DFT results

## monoclinic Ga2 Mg1 S2 Se2 (C2), cell parameters taken from MgAl₂Se₂S₂
GGA-PBEsol results
remark: doubtful
directionally averaged hole effective mass (harmonic mean): 0.476 m_0